Computed values

KPd2P2 (space group P4/mmm) by r²SCAN => D_calc 4.91 g/cm^3, energy above the lowest-energy combination of other phases 87 meV atom⁻¹, cohesive energy 3.65 eV/atom, density of states at the Fermi level 0.67 per eV per atom
Nb2MoAl (space group No. 131) by r²SCAN => ΔEf -0.2 eV/atom
Pt4Zn5Ge3 (space group P-42m) by r²SCAN => Allen–Dynes logarithmic average frequency 6.3 meV, London magnetic penetration depth of the defect-free crystal from r2SCAN 48 nm, coherence length ξ of the defect-free superconductor calculated with the r2SCAN functional 143 nm, superconducting gap variation over the Fermi surface (r2SCAN) 32 %, λ⟨ω²⟩ (r2SCAN) 121 meV²
CdGaAlTe4 (space group I-4) by r²SCAN+rVV10 => calculated lowest direct bandgap 1.24 eV
RbSmSe2 (space group R-3m), carriers: both by a thermal average over PBEsol's bands (fitted to HSE06's) => HSE06 conductivity effective mass of electrons 0.533 m₀, conductivity effective mass of holes from the HSE06 band structure 0.734 m₀
scandium oxyiodide (space group No. 59) by r²SCAN+D4 => lowest hole effective mass in any crystal direction 0.37 m₀, splitting between the top two valence bands at the VBM 0.05 eV, average in-plane mh* 0.61 m₀
zirconium tetrafluoride (space group No. 14) by r²SCAN => D_calc 4.62 g/cm^3, energy above the lowest-energy combination of other phases -1166 meV atom⁻¹, cohesive energy 5.89 eV/atom; vs measured: ZrF4 (C2/c): cohesive energy 5.85 eV per atom (heats of formation); ZrF4 (monoclinic, C2/c): density 4.6 g/cm³ (single crystal)
CsCaICl2 (space group No. 63), carriers: both by a calculation of masses (PBEsol's bands fitted to HSE06's, with spin-orbit coupling only for holes) => assured p-type complexity factor at the HSE06 level 4.6, min[E_VB1(k) − E_VB2(k)] for the top two valence bands near the VBM (HSE06) 0.00 eV